Simulation summary

Compound; Case; Theory; Remark; Result
otherwise H-covered Si(001)-2×1 with rebonded SB steps; reaction SiH2Cl2(g) → SiHCl2* + H* (dissociative adsorption) at two neighbouring rebonded atoms at a step's foot (bare Si and bare Si), 4.73 nm² cell; HSE06-D3(BJ)//r²SCAN+rVV10; "r2SCAN+rVV10 missed its lab check on barriers; a barrierless path may exist"; "activation energy with respect to the adsorbed reactant 0.02 eV; transition-state energy relative to the separated reactants -0.50 eV; reverse activation barrier E_a(rev) 2.36 eV; overall activation energy, largest rise from any state to a later one 0.02 eV"
α-cristobalite SiO₂(101) surface with 4.9 single silanols/nm²; "etch step (*O)2SiF2 + CF4(g) → (*O)SiF3 + *OCF3 (CF4 breaking the Si-O back bond; once the site has reacted with 1 HF), simulation cell of 1.63 nm²"; rev-vdW-DF2//r²SCAN+rVV10; r2SCAN+rVV10 missed its lab check on barriers; "reaction barrier measured from the adsorbed initial state 3.06 eV; transition-state energy relative to the separated reactants 2.87 eV; backward barrier 2.54 eV; overall activation energy (maximum energy increase from any state to any subsequent state) 3.06 eV"